When α-BaCu2Se2 is calculated with the study of doping limits (r2SCAN, against HSE06's band edges), the n-type doping limit below the CBM is 1.279 eV and the p-type Fermi level limit above E_v is -0.60 eV.

We ran the study of doping limits (r2SCAN+rVV10, against HSE06's band edges) on zirconium selenide (ZrSe3) (P21/m) and found that its n-type doping limit below the CBM is -0.49 eV and its p-type Fermi level limit above E_v is -0.82 eV.

When ordered CdTe0.2S0.8 (I-4m2) is calculated with the study of doping limits (r2SCAN+rVV10, against HSE06's band edges), the n-type doping limit below the CBM is -0.50 eV, the p-type Fermi level limit above E_v is -0.23 eV and the larger of the n-type and p-type doping limits is -0.23 eV.

We ran the study of doping limits (r2SCAN, against HSE06's band edges) on copper mercury gallium selenide (CuHg2GaSe4) (I-42m) and found that its n-type doping limit below the CBM is -0.36 eV, its p-type Fermi level limit above E_v is 0.28 eV and its larger of the n-type and p-type doping limits is 0.28 eV.

We ran the study of doping limits (r2SCAN+rVV10, against HSE06's band edges) on KGe3As3 (Pnma) and found that its n-type doping limit below the CBM is 0.30 eV and its p-type Fermi level limit above E_v is 0.22 eV.

When Zn3WN4 (Pmn21) is calculated with the study of doping limits (r2SCAN, against HSE06's band edges), the n-type doping limit below the CBM is 0.49 eV, the p-type Fermi level limit above E_v is 0.93 eV and the larger of the n-type and p-type doping limits is 0.93 eV.

We ran the study of doping limits (r2SCAN+rVV10, against HSE06's band edges) on bismuth indium tin selenide (Bi3InSn2Se8) (C2/m) and found that its n-type doping limit below the CBM is -0.03 eV and its p-type Fermi level limit above E_v is 0.48 eV.

We ran the study of doping limits (r2SCAN, against HSE06's band edges) on Ag2CdSiS4 (I-42m) and found that its n-type doping limit below the CBM is 0.88 eV and its p-type Fermi level limit above E_v is 0.31 eV.

We ran the study of doping limits (r2SCAN, against HSE06's band edges) on Sm2Ta2O7Cl2 (C2/m) and found that its n-type doping limit below the CBM is -0.33 eV and its p-type Fermi level limit above E_v is 1.13 eV.

We ran the study of doping limits (r2SCAN, against HSE06's band edges) on scandium titanium oxide (Sc2Ti2O7) (C2/m) and found that its n-type doping limit below the CBM is 0.30 eV, its p-type Fermi level limit above E_v is 2.16 eV and its min(n-type doping limit below CBM, p-type doping limit above VBM) is 0.30 eV.

When ordered Mg0.25Zn0.75Se (I-42m) is calculated with the study of doping limits (r2SCAN, against HSE06's band edges), the n-type doping limit below the CBM is -0.12 eV and the p-type Fermi level limit above E_v is -0.19 eV.

We ran the study of doping limits (r2SCAN+rVV10, against HSE06's band edges) on GaGeTe (R-3m) and found that its n-type doping limit below the CBM is 0.03 eV and its p-type Fermi level limit above E_v is -0.92 eV.